Calculated properties

Crystal; Space group; Theory; Remark; Largest atomic moment [μB]; Magnetisation [T]; Size of the spin polarisation at Fermi level [%]; Lead of parallel spins over the best other order [meV per magnetic atom]
LaZrGe; I4/mmm; r2SCAN+rVV10; -; 0.53; 0.24; 16; 14.7
EuCo2P2; I4/mmm; r²SCAN; the magnetic order is undecided; 6.73; 1.23; 37; 5